DFT results

Hf6MoIn5 (Cmmm, No. 65) by DFT (r2SCAN) => average Bader charge of Hf 0.89 e, average Bader charge of Mo -1.05 e, average Bader charge of In -0.86 e
Sr6PtP2N (P21/c, No. 14) by r²SCAN+rVV10 => average Bader charge of Sr 1.34 e, average Bader charge of Pt -1.93 e, average Bader charge of P -2.06 e, average Bader charge of N -2.02 e
K2ThCl6 (P21/c) by r²SCAN+rVV10 => average Bader charge of K 0.87 e, average Bader charge of Th 2.60 e, average Bader charge of Cl -0.72 e
Y3NiIr2Al3 (P-62m, No. 189) by DFT (r2SCAN) => average Bader charge of Y 1.65 e, average Bader charge of Ni -2.75 e, average Bader charge of Ir -2.77 e, average Bader charge of Al 1.11 e
Sc2Pd4GeSi (Amm2, No. 38) by DFT (r2SCAN) => average Bader charge of Sc 1.65 e, average Bader charge of Pd -0.87 e, average Bader charge of Ge -0.09 e, average Bader charge of Si 0.26 e
Tl2HCl3 (P-1, No. 2) by r²SCAN+rVV10 => average Bader charge of Tl 0.75 e, average Bader charge of H 0.40 e, average Bader charge of Cl -0.63 e
C4H10N8O8 (P21/c, No. 14) by r²SCAN+rVV10 => average Bader charge of C 0.38 e, average Bader charge of H 0.28 e, average Bader charge of O -0.52 e, average Bader charge of N -0.02 e
MgZnZrO4 (Imma) by DFT (r2SCAN) => average Bader charge of Mg 1.75 e, average Bader charge of Zn 1.34 e, average Bader charge of Zr 2.63 e, average Bader charge of O -1.43 e